Computed values

We ran r²SCAN-D4//PBE0-D3(BJ) on the gas-phase reaction Hf(NEt2)4 + H2O → Hf(NEt2)3(OH) + HNEt2 (remark: not checked against measurements; the reactants first form a complex; the barrier from the reactants' complex may be much higher) and found that its activation enthalpy at 298 K (one step, from separated reactants) is -32.3 kJ/mol.

We ran PW6B95-D3(BJ)//ωB97X-D3(BJ) on the gas-phase reaction MoH2Cp2 + cyclo[OSiH2OSiH2] → MoH(OSiH2OSiH3)Cp2 (second reactant: a molecular model of a siloxane ring of two Si; surface modeled: silica) (remark: not checked against measurements) and found that its activation enthalpy at 298 K (from separated reactants, singlet path) is 136.0 kJ/mol.

We ran PBE0-D3(BJ)//ωB97X-D3(BJ) on the gas-phase reaction MoO2Br2 + cyclo[CH2SiH2CH2SiH2] → MoO2(CH2SiH2CH2SiH2Br)Br (second reactant: a molecular model of a carbosilane ring of two Si; surface modeled: a low-k organosilicate) (remark: not checked against measurements) and found that its activation enthalpy at 298 K (from separated reactants, singlet path) is 115.3 kJ/mol.

We ran optB88-vdW//PBE0-D3(BJ) on the gas-phase reaction CH3CH(CH3)NHCCH → CH3CHCH2 + CHCNH2 (remark: the same calculation in ωB97M-V missed its lab check on main-group barriers) and found that its activation enthalpy at 298 K (one step) is 233.0 kJ/mol.

When the gas-phase reaction ZnMe(OtBu) → ZnMe(OH) + Me2C=CH2 is calculated with CCSD(T)//PBE0-D3(BJ) (remark: not checked against measurements), the activation enthalpy at 298 K (one step) is 257.2 kJ/mol.

We ran PW6B95-D3(BJ)//ωB97X-D3(BJ) on the homogeneous gas reaction in which SiHCl$_3$ and Al(CH$_3$)$_3$ swap ligands to yield SiHCl$_2$CH$_3$ and Al(CH$_3$)$_2$Cl (remark: not checked against measurements) and found that its activation enthalpy at 298 K (from separated reactants, singlet path) is 51.6 kJ/mol.

When the gas-phase oxidative addition Ir(hfac)(CO)2 + H2 → IrH2(hfac)(CO)2 (hfac: hexafluoroacetylacetonate) is calculated with ωB97M-V//ωB97X-D3(BJ) (remark: this method missed its lab check on activation energies), the activation enthalpy at 298 K (from separated reactants, singlet path) is 83.5 kJ/mol.

When the gas-phase reaction Ge(OMe)2 → GeH(OMe) + HCHO is calculated with PBE0-D3(BJ) (remark: not checked against measurements; the saddle lies below the separated products), the activation enthalpy at 298 K (one step) is 170.7 kJ/mol and the activation entropy at 298 K and 1 bar (one step) is 0 J/(mol K).

When the gas-phase reaction Be(OMe)2 → BeH(OMe) + HCHO is calculated with r²SCAN-D4//PBE0-D3(BJ) (remark: not checked against measurements; the saddle lies below the separated products), the activation enthalpy at 298 K (one step) is 215.2 kJ/mol.

We ran r²SCAN-D4//ωB97X-D3(BJ) on the gas-phase reaction MoH2Cp2 + Si(OH)4 → MoH2(OSi(OH)3)Cp + CpH (second reactant: a molecular model of a silanol, in a model with no Si-H; surface modeled: silica) (remark: not checked against measurements; the saddle lies below the separated products; part of the path wasn't followed, so the barrier may be higher) and found that its activation enthalpy at 298 K (from separated reactants, singlet path) is 121.1 kJ/mol.

We ran ωB97M-V//PBE0-D3(BJ) on the gas-phase reaction GaCp + H2O → Ga(OH) + CpH (remark: not checked against measurements; the barrier from the reactants' complex may be much higher) and found that its activation enthalpy at 298 K (one step, from separated reactants) is 75.3 kJ/mol, its Gibbs energy of activation at 298 K and 1 bar (one step, from separated reactants) is 114 kJ/mol, its Gibbs energy of activation at 500 K and 1 bar (one step, from separated reactants) is 141 kJ/mol and its Gibbs energy of activation at 700 K and 1 bar (one step, from separated reactants) is 168 kJ/mol.

We ran CCSD(T)//ωB97X-D3(BJ) on gas-phase protolytic ligand exchange between Al(CH$_3$)$_3$ and CH$_3$CH(CH$_3$)OH forming Al(CH$_3$CH(CH$_3$)O)(CH$_3$)$_2$ and CH$_4$ (remark: the same calculation in ωB97M-V missed its lab check on activation energies) and found that its activation enthalpy at 298 K (from separated reactants, singlet path) is -23.0 kJ/mol.

We ran PBE0-D3(BJ) on the gas-phase reaction BH2(NHtBu) → BH2(NH2) + Me2C=CH2 (remark: not checked against measurements) and found that its activation enthalpy at 298 K (one step) is 323.8 kJ/mol and its activation entropy at 298 K and 1 bar (one step) is 25 J/(mol K).

When the gas-phase reaction PH2(CF3) → PH + CHF3 is calculated with CCSD(T)//ωB97M-V (remark: not checked against measurements; the products need a change of spin), the activation enthalpy at 298 K (one step) is 303.6 kJ/mol.

We ran ωB97M-V//PBE0-D3(BJ) on the gas-phase reaction TiBr4 + H2 → TiHBr3 + HBr (remark: not checked against measurements) and found that its activation enthalpy at 298 K (one step, from separated reactants) is 166.0 kJ/mol, its Gibbs energy of activation at 298 K and 1 bar (one step, from separated reactants) is 195 kJ/mol, its Gibbs energy of activation at 500 K and 1 bar (one step, from separated reactants) is 216 kJ/mol and its Gibbs energy of activation at 700 K and 1 bar (one step, from separated reactants) is 238 kJ/mol.

When the gas-phase reaction SiCl3(CH2CH2CH3) + Si(OH)3(Si(OH)3) → Si(OH)3(SiCl2(CH2CH2CH3)) + SiCl(OH)3 (second reactant: a molecular model of an oxygen vacancy, which is an Si-Si bond; surface modeled: silica) is calculated with ωB97M-V//ωB97X-D3(BJ) (remark: not checked against measurements; another of the model's groups binds in the highest saddle, which may lie too low), the activation enthalpy at 298 K (from separated reactants, singlet path) is 205.1 kJ/mol.

When the gas-phase protolysis WH2Cp2 + CH3OH → WH2(CH3O)Cp + CpH is calculated with PW6B95-D3(BJ)//ωB97X-D3(BJ) (remark: the same calculation in ωB97M-V missed its lab check on activation energies; part of the path wasn't followed, so the barrier may be higher), the activation enthalpy at 298 K (from separated reactants, singlet path) is 151.9 kJ/mol.

When the silyl-transfer reaction SiH$_2$Cl$_2$ + Si$_2$H$_6$ → SiH$_3$SiH$_2$Cl + SiH$_3$Cl in the gas phase is calculated with CCSD(T)//ωB97X-D3(BJ) (remark: not checked against measurements), the activation enthalpy at 298 K (from separated reactants, singlet path) is 245.4 kJ/mol.

When the gas-phase reaction Ru(EtCp)(dmpd) + H2O → Ru(EtCp)(OH) + Hdmpd (dmpd: 2,4-dimethylpentadienyl) is calculated with CCSD(T)//PBE0-D3(BJ) (remark: not checked against measurements; the saddle lies below the separated products; the barrier from the reactants' complex may be much higher), the activation enthalpy at 298 K (one step, from separated reactants) is 99.8 kJ/mol.

We ran ωB97M-V//PBE0-D3(BJ) on the gas-phase reaction Zr(NMe2)3(NiPr2) → ZrH(NMe2)3 + iPrN=CMe2 (remark: not checked against measurements; the saddle lies below the separated products) and found that its activation enthalpy at 298 K (one step) is 148.2 kJ/mol, its Gibbs energy of activation at 298 K and 1 bar (one step) is 153 kJ/mol, its Gibbs energy of activation at 500 K and 1 bar (one step) is 155 kJ/mol and its Gibbs energy of activation at 700 K and 1 bar (one step) is 156 kJ/mol.

We ran ωB97M(2)//PBE0-D3(BJ) on the gas-phase reaction Mn(MeCp)(CO)3 + HF → MnF(CO)3 + MeCpH (remark: not checked against measurements; the saddle lies below the separated products; far from the other functionals; the barrier from the reactants' complex may be much higher) and found that its activation enthalpy at 298 K (one step, from separated reactants) is 214.4 kJ/mol.

We ran CCSD(T)//ωB97X-D3(BJ) on the homogeneous gas reaction in which WCl$_6$ and Si$_2$H$_6$ swap ligands to yield WHCl$_5$ and SiH$_3$SiH$_2$Cl (remark: not checked against measurements; part of the path wasn't followed, so the barrier may be higher; its basis overbinds saddles with such heavy atoms, so the barrier is probably too low) and found that its activation enthalpy at 298 K (from separated reactants, singlet path) is 77.5 kJ/mol.

When the gas-phase reaction BiH2(OiPr) → BiH3 + Me2CO is calculated with ωB97M-V//PBE0-D3(BJ) (remark: not checked against measurements), the activation enthalpy at 298 K (one step) is 193.6 kJ/mol, the Gibbs energy of activation at 298 K and 1 bar (one step) is 195 kJ/mol, the Gibbs energy of activation at 500 K and 1 bar (one step) is 196 kJ/mol and the Gibbs energy of activation at 700 K and 1 bar (one step) is 197 kJ/mol.

When the gas-phase reaction SiHCl3 → SiCl2 + HCl is calculated with ωB97M-V//PBE0-D3(BJ) (remark: this method missed its lab check on main-group barriers), the activation enthalpy at 298 K (one step) is 288.9 kJ/mol.

We ran ωB97M(2)//PBE0-D3(BJ) on the gas-phase reaction Si(tBu)F3 → SiHF3 + Me2C=CH2 (remark: not checked against measurements) and found that its activation enthalpy at 298 K (one step) is 351.7 kJ/mol.

When the gas-phase reaction AlCl2(NHEt) → AlCl2(NH2) + C2H4 is calculated with ωB97M-V//PBE0-D3(BJ) (remark: not checked against measurements), the activation enthalpy at 298 K (one step) is 321.6 kJ/mol, the Gibbs energy of activation at 298 K and 1 bar (one step) is 320 kJ/mol, the Gibbs energy of activation at 500 K and 1 bar (one step) is 320 kJ/mol and the Gibbs energy of activation at 700 K and 1 bar (one step) is 319 kJ/mol.

When the abstraction IrH(CO)$_4$(g) + H(g) → Ir(CO)$_4$(g) + H$_2$(g) is calculated with r²SCAN-D4//ωB97X-D3(BJ) (remark: the same calculation in ωB97M-V missed its lab check on activation energies; strong spin-orbit coupling is left out), the activation enthalpy at 298 K (from separated reactants, doublet path) is -14.1 kJ/mol.

We ran ωB97M-V//ωB97X-D3(BJ) on the gas-phase reaction Si(CH3)2(N(CH3)2)2 + Si(OH)(OSiH3)3 → Si(OH)(CH3)2(N(CH3)2) + Si(OSiH3)3(N(CH3)2) (second reactant: a molecular model of a lone silanol; surface modeled: silica) (remark: not checked against measurements) and found that its activation enthalpy at 298 K (from separated reactants, singlet path) is 63.7 kJ/mol.

We ran CCSD(T)//PBE0-D3(BJ) on the gas-phase reaction SiMeCl3 + H2O → SiMeCl2(OH) + HCl (remark: not checked against measurements; the barrier from the reactants' complex may be much higher) and found that its activation enthalpy at 298 K (one step, from separated reactants) is 84.1 kJ/mol.

We ran PBE0-D3(BJ)//ωB97X-D3(BJ) (ωB97X-V for some structures) on the homogeneous gas reaction in which MoCl$_5$ and SiH$_2$Cl$_2$ swap ligands to yield MoHCl$_4$ and SiHCl$_3$ (remark: not checked against measurements) and found that its activation enthalpy at 298 K (from separated reactants, doublet path) is 33.9 kJ/mol.

When the gas-phase reaction GeCl3(StBu) → GeCl3(SH) + Me2C=CH2 is calculated with ωB97M-V//PBE0-D3(BJ) (remark: not checked against measurements), the activation enthalpy at 298 K (one step) is 176.2 kJ/mol, the Gibbs energy of activation at 298 K and 1 bar (one step) is 170 kJ/mol, the Gibbs energy of activation at 500 K and 1 bar (one step) is 167 kJ/mol and the Gibbs energy of activation at 700 K and 1 bar (one step) is 164 kJ/mol.

When the gas-phase reaction PtHMe(cod) → Pt(cod) + CH4 (cod: 1,5-cyclooctadiene) is calculated with ωB97M-V//PBE0-D3(BJ) (remark: not checked against measurements; the saddle lies below the separated products), the activation enthalpy at 298 K (one step) is 114.1 kJ/mol, the Gibbs energy of activation at 298 K and 1 bar (one step) is 110 kJ/mol, the Gibbs energy of activation at 500 K and 1 bar (one step) is 108 kJ/mol and the Gibbs energy of activation at 700 K and 1 bar (one step) is 106 kJ/mol.